{"compound": "TiNbWN3", "space_group": "Cm", "method": "MS-PBEl", "remark": "doubtful: it includes the strain energy of another functional's geometry", "formation energy [eV/atom]": -0.96}